mBEEF predicts that trigonal Mo3 Se2 Te6 Ti1 (#156) (+1% uniaxial strain along [1-100]) has a density of states within about 0.4 eV of the Fermi energy of 0.235 states/eV per atom.
HISS gives orthorhombic Co1 In2 Y1 (#63) a density of states within about 0.4 eV of the Fermi energy of 0.499 states/eV per atom.
r²SCAN+rVV10 predicts that tetragonal Co1 Ni1 Ru2 Y8 (#89) has a density of states within about 0.4 eV of the Fermi energy of 0.999 states/eV per atom and a mixing enthalpy with respect to I422 Y4RuCo and I422 Y4RuNi of -1.233 meV atom⁻¹.
r2SCAN predicts that tetragonal Au1 Ni2 (#139) has a density of states within about 0.4 eV of the Fermi energy of 0.945 states/eV per atom, a DOS spin polarization near EF of -67.42 %, a highest Gamma-point phonon wavenumber of the calculated cell of 257.3 1/cm and a largest on-site spin moment of 0.750 μB.
optB86b-vdW gives rhombohedral Cr1 Pb1 Ru2 (#166) (on the lattice of CrRu2Sn) a density of states within about 0.4 eV of the Fermi energy of 0.499 states/eV per atom and a largest on-site spin moment of 2.344 μB.
LAK predicts that monoclinic As2 Bi3 La6 Sb1 (#12) has a density of states within about 0.4 eV of the Fermi energy of 0.144 states/eV per atom.
MGGAC predicts that GaAs2 (Pa-3) (remark: doubtful) has a density of states within about 0.4 eV of the Fermi energy of 0.485 states/eV per atom.
r²SCAN+D3(BJ)-ATM predicts that Nb3WO6 (R3) has a density of states within about 0.4 eV of the Fermi energy of 0.609 states/eV per atom.
MS-PBEl predicts that orthorhombic Ag1 Zr2 (#71) has a density of states within about 0.4 eV of the Fermi energy of 0.704 states/eV per atom.
r2SCAN gives LaFeSi3 (Fmm2) a density of states within about 0.4 eV of the Fermi energy of 0.451 states/eV per atom and a highest Gamma-point phonon wavenumber of the calculated cell of 376.9 1/cm.
rev-vdW-DF2 predicts that monoclinic Hf2 N6 Ti3 Zr1 (#12) has a density of states within about 0.4 eV of the Fermi energy of 0.394 states/eV per atom.
HSE06 gives orthorhombic Ba1 Cd1 Cu2 O4 (#65) a density of states within about 0.4 eV of the Fermi energy of 0.292 states/eV per atom, a G_Hill of 29.95 GPa, a modulus of elasticity (Hill average) of 79.32 GPa, a highest Gamma-point phonon wavenumber of the calculated cell of 568.9 1/cm, a Poisson's ratio νH in the Hill approximation of 0.324 and a longitudinal wave speed cL in a polycrystal of 4.506 km/s.
optPBE-vdW gives cubic Mg6 N1 Tl2 (#225) a density of states within about 0.4 eV of the Fermi energy of 0.389 states/eV per atom.
r²SCAN+SOC predicts that orthorhombic Al4 Eu2 Ni1 Pd1 Zn2 (#38) has a density of states within about 0.4 eV of the Fermi energy of 1.324 states/eV per atom, a largest on-site spin moment of 6.394 μB and a maximum absolute local orbital moment of 0.475 μB.
HSE06 predicts that orthorhombic ordered ScAgAl0.75In0.25 (#44) has a density of states within about 0.4 eV of the Fermi energy of 0.514 states/eV per atom, a highest Gamma-point phonon wavenumber of the calculated cell of 310.1 1/cm and a mixing enthalpy with respect to P-6m2 ScAgIn and P-6m2 ScAgAl of 3.400 meV atom⁻¹.
HSE12s gives tetragonal Cu2 In1 Ni1 Sn8 (#139) a density of states within about 0.4 eV of the Fermi energy of 0.409 states/eV per atom.
r²SCAN+rVV10 gives trigonal ordered PtS0.5Se1.25Te0.25 (#156) a density of states within about 0.4 eV of the Fermi energy of 0.253 states/eV per atom.
AM05 gives orthorhombic ordered Mg0.5Cd0.5Cu2O3 (#25) a density of states within about 0.4 eV of the Fermi energy of 0.329 states/eV per atom.
HSE06 predicts that monoclinic In1 O4 W1 (#14) has a density of states within about 0.4 eV of the Fermi energy of 0.313 states/eV per atom, a G_Hill of 77.82 GPa, a modulus of elasticity (Hill average) of 207.1 GPa, a Poisson's ratio νH in the Hill approximation of 0.330, a longitudinal wave speed cL in a polycrystal of 6.058 km/s and an isotropic aggregate VS of 3.049 km/s.
PBEsol predicts that hexagonal N3 Nb1 V1 Zr1 (#182) has a density of states within about 0.4 eV of the Fermi energy of 0.483 states/eV per atom, a DOS spin polarization near EF of -5.24 %, a G_Hill of 163.9 GPa, a modulus of elasticity (Hill average) of 413.7 GPa, an elastic stiffness coefficient c11 of 442.1 GPa and an elastic stiffness coefficient c12 of 200.2 GPa.
r2SCAN gives orthorhombic ordered Ge0.5Si4.5C (#25) (+2.4% uniaxial strain along [100], other dimensions held) a density of states within about 0.4 eV of the Fermi energy of 0.039 states/eV per atom, a strain energy of 6.411 meV atom⁻¹ and a uniaxial stress (+ tensile, − compressive) of 5.146 GPa.
PBEsol gives rock-salt VC (Fm-3m) a density of states within about 0.4 eV of the Fermi energy of 0.546 states/eV per atom, a G_Hill of 227.3 GPa, a modulus of elasticity (Hill average) of 554.3 GPa, an elastic stiffness coefficient c11 of 701.6 GPa, an elastic stiffness coefficient c12 of 143.2 GPa and an elastic stiffness coefficient c44 of 198.0 GPa. Measurements on it find a shear modulus of 159 GPa and a Young's modulus of 430 GPa (cubic).
r²SCAN+SOC gives orthorhombic In1 La1 Mg1 Sc1 (#44) a density of states within about 0.4 eV of the Fermi energy of 0.715 states/eV per atom.
r2SCAN gives Sc6In2CN (Fm-3m) a density of states within about 0.4 eV of the Fermi energy of 0.340 states/eV per atom.
optB86b-vdW gives monoclinic B2 Nb1 Ti1 (#6) a density of states within about 0.4 eV of the Fermi energy of 0.414 states/eV per atom.
HSE06 predicts that Gd6As2PSb3 (C2/m) has a density of states within about 0.4 eV of the Fermi energy of 0.104 states/eV per atom, a DOS spin polarization near EF of 28.23 % and a largest on-site spin moment of 7.065 μB.
WC gives tetragonal Pd1 Pt2 Sc1 (#123) a density of states within about 0.4 eV of the Fermi energy of 0.702 states/eV per atom.
rev-vdW-DF2 predicts that IrInO4 (I41md) has a density of states within about 0.4 eV of the Fermi energy of 0.579 states/eV per atom.
OFR2 gives monoclinic As2 P1 Sb3 Sc6 (#12) a density of states within about 0.4 eV of the Fermi energy of 0.211 states/eV per atom.
optB88-vdW gives tetragonal Cu1 Ti2 V1 (#131) a density of states within about 0.4 eV of the Fermi energy of 1.131 states/eV per atom.
optB86b-vdW gives tetragonal La1 Mg1 Y1 (#107) a density of states within about 0.4 eV of the Fermi energy of 1.251 states/eV per atom.
HSE06 predicts that Zr8AgAuIn2 (C2/m) has a density of states within about 0.4 eV of the Fermi energy of 0.643 states/eV per atom.